r2SCAN+D4 predicts that MgSrC4 (No. 12) (remark: doubtful: it includes the strain energy of another functional's geometry) has an energy of mixing from MgC2 and SrC2 in the C2/m structure of 1.289 meV/atom.